crystal, space group, functional, avg. on-site spring constant k of Zn [N/m], avg. on-site spring constant k of Be [N/m], avg. on-site spring constant k of O [N/m]
Zn3BeO4, I-42m, r2SCAN, 185, 219, 233